First-principles data

gas-phase dissociative ionization e⁻ + GaMe2Cl → GaMeCl + CH3⁺ + 2 e⁻; r2SCAN-D4//ωB97X-D3(BJ) (remark: not checked against measurements); thermochemical threshold at 0 K: 13.09 eV
O-loss channel forming TeOBr⁻ in DEA to gaseous TeO2Br; CCSD(T)//ωB97X-D3(BJ) (remark: not checked against measurements; a ground state's spin is unsure); thermochemical threshold at 0 K: 0.17 eV
gas-phase ion-pair formation e⁻ + GeMeCl2 → GeCl2⁻ + CH3⁺ + e⁻; CCSD(T)//ωB97X-D3(BJ) (remark: not checked against measurements); thermochemical threshold at 0 K: 9.62 eV
gas-phase dissociative electron attachment e⁻ + YCl3(NCMe) → YCl3⁻ + MeCN, NCMe: acetonitrile; PBE0-D3(BJ)//ωB97X-D3(BJ) (remark: not checked against measurements); thermochemical threshold at 0 K: -0.21 eV
gas-phase dissociative ionization e⁻ + GaHMe → GaH⁺ + CH3 + 2 e⁻; B2GP-PLYP-D3(BJ)//ωB97X-D3(BJ) (remark: not checked against measurements); thermochemical threshold at 0 K: 9.81 eV
gas-phase dissociative electron attachment e⁻ + BiPh2 → BiPh⁻ + Ph; ωB97M-V//ωB97X-D3(BJ) (remark: not checked against measurements); thermochemical threshold at 0 K: 0.91 eV
the gas-phase dissociative ionization e⁻ + SnMe2Br2 → SnMeBr2⁺ + CH3 + 2 e⁻; B2GP-PLYP-D3(BJ)//ωB97X-D3(BJ) (remark: not checked against measurements); thermochemical threshold at 0 K: 10.33 eV
gas-phase dissociative electron attachment e⁻ + Bi(OMe)2 → Bi(OMe) + OCH3⁻; PBE0-D3(BJ)//ωB97X-D3(BJ) (remark: not checked against measurements); thermochemical threshold at 0 K: 0.69 eV
gas-phase dissociative electron attachment e⁻ + MoCl3(NEtMe) → MoCl3 + NEtMe⁻; B2GP-PLYP-D3(BJ)//ωB97X-D3(BJ) (remark: not checked against measurements); thermochemical threshold at 0 K: 2.56 eV
the gas-phase ion-pair formation e⁻ + SnH2(NCMe) → SnH(NCMe)⁺ + H⁻ + e⁻, NCMe: acetonitrile; ωB97M-V//ωB97X-D3(BJ) (remark: not checked against measurements); thermochemical threshold at 0 K: 7.77 eV
gas-phase dissociative electron attachment e⁻ + V(O)Me2 → VMe2 + O⁻; B2GP-PLYP-D3(BJ)//ωB97X-D3(BJ) (remark: not checked against measurements); thermochemical threshold at 0 K: 5.46 eV
gas-phase dissociative ionization e⁻ + ZrCp(OH) → Zr(OH) + Cp⁺ + 2 e⁻; ωB97M-V//ωB97X-D3(BJ) (remark: not checked against measurements); thermochemical threshold at 0 K: 12.79 eV
process MoH2F(g) + e⁻ → MoH2(g) + F⁺(g) + 2e⁻; ωB97M-V//ωB97X-D3(BJ) (remark: not checked against measurements); thermochemical threshold at 0 K: 22.67 eV
gas-phase dissociative electron attachment e⁻ + Mg(thd)2 → Mg(thd)⁻ + thd, thd: 2,2,6,6-tetramethyl-3,5-heptanedionato; r2SCAN-D4//ωB97X-D3(BJ) (remark: not checked against measurements); thermochemical threshold at 0 K: 4.86 eV
the gas-phase dissociative ionization e⁻ + CH3CHF → C2H3F + H⁺ + 2 e⁻, parent molecule: 1-fluoroethyl radical; PBE0-D3(BJ)//ωB97X-D3(BJ) (remark: not checked against measurements); thermochemical threshold at 0 K: 15.29 eV
gas-phase ion-pair formation e⁻ + Hf(OMe)4(CO) → Hf(OMe)4⁻ + CO⁺ + e⁻; PBE0-D3(BJ)//ωB97X-D3(BJ) (remark: not checked against measurements); thermochemical threshold at 0 K: 14.79 eV
electron-impact ion-pair formation from gas-phase Pt(PF3)3 yielding Pt(PF3)2⁺ and PF3⁻; B2GP-PLYP-D3(BJ)//ωB97X-D3(BJ) (remark: not checked against measurements); thermochemical threshold at 0 K: 10.50 eV
NiCl(AsH3)⁺ + Cl + 2e⁻ channel in electron ionization of gaseous NiCl2(AsH3); ωB97M-V//ωB97X-D3(BJ) (remark: not checked against measurements); thermochemical threshold at 0 K: 11.21 eV
the gas-phase ion-pair formation e⁻ + FeS → Fe⁺ + S⁻ + e⁻; CCSD(T)//ωB97X-D3(BJ) (remark: not checked against measurements; a ground state's spin is unsure); thermochemical threshold at 0 K: 8.90 eV
ion-pair dissociation of gaseous Ni(O2CH) into Ni⁺ and O2CH⁻ by electron impact; B2GP-PLYP-D3(BJ)//ωB97X-D3(BJ) (remark: not checked against measurements); thermochemical threshold at 0 K: 8.26 eV
the gas-phase dissociative electron attachment e⁻ + FeOBr → FeBr + O⁻; B2GP-PLYP-D3(BJ)//ωB97X-D3(BJ) (remark: not checked against measurements; a ground state's spin is unsure); thermochemical threshold at 0 K: 3.29 eV
gas-phase dissociative ionization e⁻ + AlMe(NHMe) → AlMe + NHMe⁺ (rearranged) + 2 e⁻; r2SCAN-D4//ωB97X-D3(BJ) (remark: not checked against measurements); thermochemical threshold at 0 K: 8.98 eV
ion-pair process e⁻ + RuF(CO) → [RuF]⁻ + [CO]⁺ + e⁻ (gas phase); r2SCAN-D4//ωB97X-D3(BJ) (remark: not checked against measurements); thermochemical threshold at 0 K: 14.85 eV
gas-phase electron-impact dissociative ionization Mo(CO)2(PF3) + e⁻ → PF3⁺ + Mo(CO)2 + 2e⁻; PBE0-D3(BJ)//ωB97X-D3(BJ) (remark: not checked against measurements; a ground state's spin is unsure); thermochemical threshold at 0 K: 13.67 eV
SiF2Br⁺ + I + 2e⁻ channel in electron ionization of gaseous SiF2BrI; ωB97M-V//ωB97X-D3(BJ) (remark: not checked against measurements); thermochemical threshold at 0 K: 11.53 eV
In(SH)2⁺ + SH + 2e⁻ channel in electron ionization of gas-phase In(SH)3; r2SCAN-D4//ωB97X-D3(BJ) (remark: not checked against measurements); thermochemical threshold at 0 K: 10.20 eV
the gas-phase dissociative ionization e⁻ + CuCl(NCMe) → CuCl + MeCN⁺ + 2 e⁻, NCMe: acetonitrile; PBE0-D3(BJ)//ωB97X-D3(BJ) (remark: not checked against measurements); thermochemical threshold at 0 K: 13.59 eV
the gas-phase dissociative ionization e⁻ + As(CF3)2 → As(CF3)⁺ (rearranged) + CF3 + 2 e⁻; r2SCAN-D4//ωB97X-D3(BJ) (remark: not checked against measurements); thermochemical threshold at 0 K: 10.88 eV
F-loss channel forming SiFI⁻ in DEA to gaseous SiF2I; B2GP-PLYP-D3(BJ)//ωB97X-D3(BJ) (remark: not checked against measurements); thermochemical threshold at 0 K: 3.54 eV
the gas-phase ion-pair formation e⁻ + Ga(SiH3)2 → Ga(SiH3)⁺ + SiH3⁻ + e⁻; PBE0-D3(BJ)//ωB97X-D3(BJ) (remark: not checked against measurements); thermochemical threshold at 0 K: 7.54 eV
gas-phase dissociative ionization e⁻ + ScH(NHMe)2 → Sc(NHMe)2 + H⁺ + 2 e⁻; r2SCAN-D4//ωB97X-D3(BJ) (remark: not checked against measurements); thermochemical threshold at 0 K: 16.70 eV
process CFBr3(g) + e⁻ → CBr3(g) + F⁺(g) + 2e⁻; CCSD(T)//ωB97X-D3(BJ); thermochemical threshold at 0 K: 21.73 eV